We ran optB88-vdW on In substituting for Ge in La2Rh3Ge [R-3m] (1 in 4) and found that its density of states within about 0.4 eV of the Fermi level is 0.520 states/eV per atom. When Cd2BaCs2O4 [C2/m, monoclinic] is calculated with DFT (LDA), the volume is 21.0 Å³ per atom.